DFT results

With RPBE, we obtain for Co$_{2}$SrCO (Fmmm) (remark: doubtful: it includes the strain energy of another functional's geometry) an energy of formation of -0.4 eV per atom.
With PET-OMAD-S+D3(BJ) (machine-learned potential), we obtain for GaIn$_{2}$N$_{3}$ (Imm2) an energy of formation of -0.2 eV per atom.